1. α-cristobalite SiO2(101) with 4.9 single silanols per nm², reaction O-Mn(EtCp)* + H2O + H2O → O-Mn(OH)* + EtCpH + H2O (co-reactant's ligand exchange; following O-H* + Mn(EtCp)2 → O-Mn(EtCp)* + EtCpH; the grafted Mn is bonded to one O and one OH of the surface), 1.63 nm² cell: r2SCAN+rVV10 formed Mn-O bond length in the final state (FS) 1.88 Å